Computed values

| compound | symmetry | case | functional | remark | result |
|---|---|---|---|---|---|
| AlBP2 | C2/m, No. 12 | -1% [010] uniaxial strain | rev-vdW-DF2 | - | N(E) within ~0.4 eV of EF 0.088 states/eV per atom; E_strain 1.189 meV atom⁻¹; axial stress under uniaxial loading (tensile positive) -2.457 GPa |
| SrInPb | Pnma, No. 62 | - | r2SCAN+D3(BJ) | - | N(E) within ~0.4 eV of EF 0.356 states/eV per atom |
| Fe3C2Ge | P6_3/mmc, No. 194 | - | PBE | - | N(E) within ~0.4 eV of EF 0.744 states/eV per atom; spin polarization near EF -34.16 %; largest on-site spin moment 1.345 μB |
| NbWSe4 | P-3m1, No. 164 | -0.8% (0001) biaxial strain | r2SCAN+D3(BJ) | - | N(E) within ~0.4 eV of EF 0.377 states/eV per atom; E_strain 1.985 meV atom⁻¹; mean in-plane stress σ∥ (positive = tensile) -1.805 GPa |
| HfTaSi | Pnma, No. 62 | at the lattice parameters of HfMoSi | AM05 | - | N(E) within ~0.4 eV of EF 0.489 states/eV per atom |
| Hf2Ru2AsP | P-6 | - | PBE | - | N(E) within ~0.4 eV of EF 0.472 states/eV per atom |
| Hf2WTiO8 | Cmm2, No. 35 | - | LDA | - | N(E) within ~0.4 eV of EF 0.475 states/eV per atom; spin polarization near EF 23.36 %; largest on-site spin moment 0.362 μB |
| indium antimonide-IV | Cmcm, No. 63 | - | r2SCAN | - | N(E) within ~0.4 eV of EF 0.376 states/eV per atom; energy difference ΔE with respect to the zincblende phase 181.2 meV atom⁻¹ |
| Pb11Bi | Pmm2, No. 25 | -1.6% [001] uniaxial strain | optB88-vdW | doubtful | N(E) within ~0.4 eV of EF 0.523 states/eV per atom |
| Si7C9 | Pmm2, No. 25 | 0.5 GPa | rVV10 | - | N(E) within ~0.4 eV of EF 0.073 states/eV per atom |
| W3MoSe3Te5 | Pm, No. 6 | +1.6% [010] uniaxial strain, lateral dimensions fixed | r2SCAN+D3(BJ) | - | N(E) within ~0.4 eV of EF 0.222 states/eV per atom |
| NbWHf2O8 | Cm | - | PBEsol | doubtful | N(E) within ~0.4 eV of EF 0.251 states/eV per atom |
| Ta5TiC6 | C2/m, No. 12 | biaxially strained by +2.4% in the (001) plane, cell otherwise fixed | PBEsol | - | N(E) within ~0.4 eV of EF 0.321 states/eV per atom; E_strain 28.88 meV atom⁻¹; mean in-plane stress σ∥ (positive = tensile) 16.88 GPa |
| SnCSi2Te8 | P3m1 | - | r2SCAN | - | N(E) within ~0.4 eV of EF 0.722 states/eV per atom |
| cementite-type Pd3P | - | +0.8% [010] uniaxial strain | revTPSS | - | N(E) within ~0.4 eV of EF 0.385 states/eV per atom |
| Mo2V2S7Te | P3m1 | - | LDA | - | N(E) within ~0.4 eV of EF 0.441 states/eV per atom; spin polarization near EF -7.89 %; largest on-site spin moment 0.417 μB |